Computed values

When monoclinic Hg<sub>3</sub>SeS<sub>2</sub> in Cc is calculated with r²SCAN+rVV10, the second-order elastic constant C<sub>46</sub> is -6.5 GPa.
We ran r²SCAN+rVV10 on ZrTe2 in C2/m and found that its second-order elastic constant C<sub>46</sub> is -4.2 GPa.
We ran DFT (r2SCAN) on tetragonal Ba4YCuW2O12 in P4/mmm, no. 123 and found that its second-order elastic constant C<sub>11</sub> is 218 GPa, its second-order elastic constant C<sub>12</sub> is 92.0 GPa, its second-order elastic constant C<sub>13</sub> is 85.7 GPa, its second-order elastic constant C<sub>33</sub> is 209 GPa, its second-order elastic constant C<sub>44</sub> is 59.5 GPa and its second-order elastic constant C<sub>66</sub> is 64.1 GPa.
We ran DFT (r2SCAN) on FePd5 in R32 and found that its second-order elastic constant C<sub>11</sub> is 263 GPa, its second-order elastic constant C<sub>12</sub> is 162 GPa, its second-order elastic constant C<sub>13</sub> is 131 GPa, its second-order elastic constant C<sub>33</sub> is 294 GPa, its second-order elastic constant C<sub>44</sub> is 44.3 GPa and its second-order elastic constant C<sub>14</sub> is -3.2 GPa.
When Ca3La3Ni4 in Amm2 is calculated with DFT (r2SCAN), the second-order elastic constant C<sub>44</sub> is 4.0 GPa, the second-order elastic constant C<sub>55</sub> is 15.4 GPa and the second-order elastic constant C<sub>66</sub> is 17.3 GPa.
When monoclinic MnRuAs<sub>4</sub> in P2/m is calculated with DFT (r2SCAN), the second-order elastic constant C<sub>11</sub> is 234 GPa, the second-order elastic constant C<sub>12</sub> is 75.6 GPa, the second-order elastic constant C<sub>13</sub> is 49.1 GPa, the second-order elastic constant C<sub>22</sub> is 138 GPa, the second-order elastic constant C<sub>23</sub> is 24.0 GPa and the second-order elastic constant C<sub>33</sub> is 256 GPa.
We ran DFT (r2SCAN) on orthorhombic ScNiSi<sub>3</sub> in Cmmm and found that its second-order elastic constant C<sub>44</sub> is 72.0 GPa, its second-order elastic constant C<sub>55</sub> is 72.4 GPa and its second-order elastic constant C<sub>66</sub> is 96.9 GPa.
When Fe9Ge in C2/m is calculated with DFT (r2SCAN), the second-order elastic constant C<sub>44</sub> is 53.1 GPa, the second-order elastic constant C<sub>55</sub> is 100 GPa, the second-order elastic constant C<sub>66</sub> is 109 GPa, the second-order elastic constant C<sub>15</sub> is 46.0 GPa, the second-order elastic constant C<sub>25</sub> is -22.0 GPa and the second-order elastic constant C<sub>35</sub> is -22.3 GPa.